BaTa2O6 (Cmcm) by r2SCAN => clamped-ion dielectric permittivity ε(∞) 4.70, lowest Γ-point optical vibrational wavenumber -27 cm^-1, maximum phonon frequency ω_max at Γ (with NAC) 918 cm^-1
BaMoO₄ (Pnma) by r²SCAN+U => clamped-ion dielectric permittivity ε(∞) 3.25, lowest Γ-point optical vibrational wavenumber -59 cm^-1, maximum phonon frequency ω_max at Γ (with NAC) 940 cm^-1
Sm₂MgZrO₆ (P2₁/c) by HSE06 => clamped-ion dielectric permittivity ε(∞) 3.98, lowest Γ-point optical vibrational wavenumber 81 cm^-1, maximum phonon frequency ω_max at Γ (with NAC) 687 cm^-1